silicon dangling bond back-bonded to three carbon atoms near the interface of SiO₂ with the (112̄0) face of 4H-SiC, 0.8 Å into the 4H-SiC from interface 2, total charge +1, reaction: Si-H → bare Si + H in a nearby bond by HISS (remark: one path at one site in one model; the same calculation in HSE06 missed its lab check) → energy of the transition state relative to the neutral passivated site alone and a hole at the valence edge of 4H-SiC 2.10 eV, energy of the final state relative to the neutral passivated site alone and a hole at the valence edge of 4H-SiC 1.74 eV
reaction Al(N(CH3)2)2(MeCp)* → Al(N(CH3)2)(MeCp)* + N(CH3)2* on Al/Sc-terminated Al3Sc(111) by harmonic transition-state theory on RPBE//rev-vdW-DF2 → log10 kf(200 °C) in s⁻¹ 7.6, log10 kf(300 °C) in s⁻¹ 8.6, log10 kf(400 °C) in s⁻¹ 9.3, log10 of the reverse reaction rate per site in s⁻¹ at unit coverages and 300 °C 4.1, log10 of the reactive sticking coefficient at 300 °C -12.0
nickel silicide (NiSi₂) in Fm3̄m, (111) surface plane, fluorite-type structure, 15.5 Å slab, relaxed in the 1×1 cell, cut between atomic planes 1.55 Å apart, with Si outermost on both sides, for the Ni atom 0.71 Å below the outermost atom by r²SCAN → z − z_bulk (z along the outward surface normal) -0.03 Å, magnitude of the lateral shift from the unrelaxed bulk position 0.00 Å, QTAIM atomic charge -0.97 e, d_min(Ni-Si) 2.289 Å
low-density a-InGaZnO₄ (ρ = 4.75 g/cm³), O atom (bonded to 1 In and 2 Ga; 3.51 Å from the defect) at an O vacancy holding one H (charge +1; as H on metal; the missing O was bonded to 3 In; nearest metals In at 1.9 Å, In at 2.1 Å, In at 2.1 Å, Zn at 3.2 Å and Zn at 3.4 Å) by r²SCAN (remark: such values missed their lab check; a learned potential made the glass) → ¹⁷O quadrupolar coupling constant C_Q 5.26 MHz, EFG tensor asymmetry 0.29
Si, gallium–vacancy pair (V_Si–Ga_Si), total spin moment of 1 μB in the 0 charge state and 2 μB in the -1 charge state by r²SCAN (remark: the spin is unsure; this method missed its lab check) → E(-/0) - E_VBM 0.45 eV, E_CBM - E(-/0) 0.33 eV
amorphous sp² network of BN, one Kr atom, bottleneck in one glass cell, ring composition 8 B + 8 N, center-to-nearest-atom distance 2.02 Å in the unperturbed host, shortest contact r(Kr···B) = 2.48 Å by r2SCAN+rVV10 (remark: the glass is a bond-switching model) → length of the jump through the saddle point 5.5 Å, maximum host-atom displacement between the endpoints of the migration step 0.2 Å, single-hop migration barrier from the shallower site (coarser settings) 1.29 eV, Em of that single hop from its lower-energy site (coarser settings) 2.48 eV
dissociative electron ionisation of an isolated CF₃CHFCHF₂ molecule giving neutral CHF₂CFCF₃, H⁺ and 2 outgoing electrons, parent molecule: 1,1,1,2,3,3-hexafluoropropane by B2GP-PLYP-D3(BJ)//ωB97X-D3(BJ) (remark: this method's mean absolute error is over its lab check's limit) → thermochemical threshold at 0 K 17.81 eV
beta-Si₃N₄, oxygen–carbon complex (Oᵢ–C_N), charge 0, spin 1/2, on the N site with 3 Si at a mean 1.74 Å, about Cs symmetry, nucleus: Si with 3 N at 1.71 to 1.74 Å and 1 C at 1.85 Å, 2.4 Å from the atom with the most spin by HSE → Voronoi atomic spin population ρ 0.003 electrons, site-projected net spin of s character (PAW sphere) -0.001 electrons, site-projected net spin of p character (PAW sphere) -0.001 electrons, d contribution to the site's PAW-sphere spin magnetisation 0.001 electrons
Co in Fm-3m, vacancy of Co, in the lowest form on its migration path by RPBE (remark: this method missed its lab check) → elastic dipole P, with Pij = P δij (positive for expansion of the host) -4.0 eV
clean (111) surface of copper, imidazole adsorbed, 0.88 nm² supercell by r2SCAN+rVV10 → shortest nitrogen–copper distance, from the molecule to the surface 2.02 Å, adsorbate net charge from Bader analysis 0.07 e
bilayer of a-Al₂O₃ on top of a-InGaZn₄O₇, O atom (bonded to 3 Al at 1.73 to 1.96 Å; 5.4 Å into the amorphous Al2O3 from the interface) in a stack by PBEsol ΔSCF on HSE06 geometries (remark: atoms' shifts narrowly missed their lab check; one small model of the interface; includes this model's interface dipole) → oxygen 1s binding energy minus its average over the interior of the amorphous InGaZn₄O₇ layer 0.59 eV, O 1s binding energy shift without final-state screening, measured from the average line inside the amorphous InGaZn₄O₇ -0.86 eV, final-state (relaxation) component of the O 1s chemical shift referenced to the mean peak position inside the amorphous InGaZn₄O₇ 1.45 eV
hydroxylated wurtzite ZnO(0001), with 5.6 bridging OH per nm², Cl atom (bonded to 2 Zn of the surface; one of 2 alike) of reacted BCl3 (split into BCl (on O) and 2 × Cl (on Zn)), coverage 0.92 per nm² by PBEsol ΔSCF on r2SCAN+rVV10 geometries (remark: its lab check passed, but had no case like this; the slab has an unscreened polarization field; the slab's own field lowers the top's lines by roughly 0.2 eV against the substrate's; other products may be lower) → Cl 2p3/2 XPS peak position on a binding-energy scale zeroed at the adsorbate-free surface's vacuum level and calibrated with one measured line 201.53 eV
polar orthorhombic (space group No. 29) Hf₀.₅Zr₀.₅O₂ co-substituted with Al (3.12% of cation sites) and Y (3.12% of cation sites) plus compensating O-site vacancies (1.56% of O sites), at zero stress, one Hf₁₅Zr₁₅AlYO₆₃ SQS realization, spatially uniform switching, roles of polar and spacer layers exchanged by HSE06 on r2SCAN+rVV10 geometries (remark: not checked against measurements; may be too low, as this method's own top may lie elsewhere; another path to the same state is lower) → polarization reversal barrier 37.6 meV per formula unit
amorphous Al2O3 with 7.2 OH per nm², reaction O-H* + AlMe3 → O-AlMe2* + CH4 (AlMe3 = trimethylaluminium) at a full inhibitor layer of (dimethylamino)trimethylsilane (bound by SiMe3(NMe2) + H* → SiC3H9* + C2H7N; 2.7 per nm²), 1.11 nm² cell by optB88-vdW//r2SCAN+rVV10 (remark: not checked against measurements; one patch of a glass that a learned potential made; the slab has a lower form) → transition-state level, with the zero of energy at the separated reactants -0.37 eV, energy barrier with respect to the adsorbed state 0.53 eV, shift of the transition-state energy by the inhibitor, inhibited less uninhibited surface, each at its best site 1.11 eV, reaction energy with the products still adsorbed, referenced to the separated reactants -2.49 eV, reaction energy between isolated reactants and isolated products -2.27 eV
aqueous cleavage of the Si-As bond of Si(OH)3-AsH2 (a cluster model of arsenic-doped silicon) by F⁻, with 3 extra explicit water molecules and 1 M etchant, via an associative route by ωB97M-V/SMD//B3LYP-D4 (remark: this method missed its lab check) → electronic part (gas phase) of the Gibbs activation barrier at 25 °C -131.3 kJ/mol, contribution of implicit solvation to the free energy of activation at 25 °C 91.5 kJ/mol, zero-point correction to the Gibbs free energy barrier at 25 °C 16.8 kJ/mol, thermal correction to ΔH‡ at 25 °C (ZPE not included) -5.2 kJ/mol, contribution of the entropy of activation to ΔG‡ at 25 °C (−TΔS‡) 67.0 kJ/mol
8-formula-unit SrTiO₃ perovskite supercell with 4 Ca substituted for Sr, single quasi-random structure, (110) layer under +2% equibiaxial strain, sp. gr. P1 by r2SCAN+rVV10 (remark: not checked against measurements; for one orientation of the dopants) → average Sr bond length 2.701 Å, smallest nearest-neighbor distance around Sr 2.471 Å, CN_eff(Sr) 10.2, maximum atomic displacement of Sr relative to its ideal position 0.20 Å, average Ca bond length 2.534 Å, smallest nearest-neighbor distance around Ca 2.370 Å
an isolated pair of neutral Ar and K atoms, lowest electronic state found, relative to the separate atoms by scalar-relativistic Hartree-Fock (remark: not checked against measurements) → interaction potential at an internuclear distance of 2.8 Å 0.383 eV, interaction potential at an internuclear distance of 3 Å 0.245 eV, interaction potential at an internuclear distance of 3.25 Å 0.159 eV, interaction potential at an internuclear distance of 3.5 Å 0.114 eV
hydrogen interstitial defect in a-In-Zn-O, In/Zn = 1/5, mean for O sites in In1Zn3 coordination by r²SCAN (remark: a learned potential made the glass; not checked against measurements) → ΔE_site relative to the average oxygen site (charge +1) 0.04 eV
(100) surface of Si₀.₅Ge₀.₅ whose dimers each carry OH on silicon and H on germanium, on alternate sides of the row, etch step (*Ge)2(*GeH)Si(OH) + HF(g) → (*Ge)2(*GeH)SiF + H2O(g) (HF replacing OH), reacting Si: initial d(Si-O) = 1.66 Å, d(Si-Ge) = 2.39, 2.39, 2.46 Å, 1.66 Å bond broken, 1.22 nm² supercell by HSE06-D3(BJ)//r2SCAN+rVV10 (remark: its k-points omit Γ, so the gap may be too wide; one random arrangement of the alloy) → lowest unoccupied orbital energy ε_LUMO of the slab relative to E_vac (post-step, any volatile product removed) -3.34 eV
pristine monoclinic ZrO₂(1̄11) slab after adding 10.5 HBr per nm² as adsorbate, 1.33 nm² surface cell by HSE06//r2SCAN+rVV10 (remark: a rebuilt layer, which a real surface needn't reach) → vacuum potential energy step change from the unmodified surface, relative to the deep-slab potential 1.82 eV
amorphous SiO2 with one OH group to six Si (modelled as Si36O75H6), reaction Si-OH + H2 → Si-H + H2O of one molecule with one Si-OH bond, at one 1.6 Å bond picked for a low product, with the attacked Si bonded to 4 O, and the leaving O to 1 H and 1 Si at an angle of 118° to the bond by r2SCAN+rVV10 (remark: not checked against measurements; the glass is a bond-switching model) → energy of the unreacted molecule adjacent to the bond vs. the isolated molecule and guest-free glass -0.11 eV
single Zn atom on S-deficient freestanding monolayer 1H-WS₂, two neighbouring S atoms removed from the top surface, adsorbed from above by r2SCAN+rVV10 (remark: this method missed its lab check) → z coordinate relative to the sheet's mid-plane 1.80 Å
monoclinic HfO₂ in P2₁/c, tin–silicon complex (Sn_Hf–Si_Hf), charge -2, atom: Sn with 7 O at 2.12 to 2.56 Å, part of the defect by r2SCAN ΔSCF (remark: such values missed their lab check, which had only other elements) → ΔEB(Sn 3d) relative to Sn_Hf (q = 0) -1.80 eV, Sn 3d initial-state CLS vs. Sn_Hf (q = 0) -1.71 eV, final-state contribution to the Sn 3d core-level shift relative to Sn on the Hf site in charge state 0 -0.09 eV
SiBrI2 adsorbed on Si-terminated C49-TiSi2(021) (axes a < c < b) by RPBE//rev-vdW-DF2 (remark: the same calculation in rev-vdW-DF2 missed its lab check; the surface itself rearranges; an adsorbate has partly split; some starts fell apart, so it may be short-lived) → E_form using HBr, SiH₄, HI and H₂ gases as references -1.77 eV